Simulation summary

| formula | space group | system | theory | computed band gap [eV] | observed |
|---|---|---|---|---|---|
| rhombohedral RbCrS2 | R3m | +2% biaxial strain in the (10-10) plane, other dimensions held | HSE06 hybrid DFT | 2.31 | - |
| orthorhombic Co4HfNbSi4 | Cmmm | +0.8% uniaxial strain along [100] | HSE06 hybrid DFT | 0.00 | - |
| AuCd-type NbPt | - | +3.6% shear strain between [010] and [001] | DFT (PBEsol) | 0.00 | unstrained NbPt (phase not stated): band gap = 0 eV (a metal, no gap) |
| hexagonal Mo2CP | P63/mmc | - | HSE06 hybrid DFT | 0.00 | - |
| Mg2SeTe | I-42d | - | vdW-DF | 2.40 | - |
| rhombohedral MgSnBr6 | R-3 | +3% biaxial strain in the (0001) plane | r2SCAN meta-GGA | 1.57 | - |
| Si6CSn2Ge3 | C2 | -0.8% biaxial strain in the (001) plane | HISS | 0.74 | - |
| rhombohedral Cu2Pb3Se2Te3 | R3m | - | DFT (PBEsol) | 0.00 | - |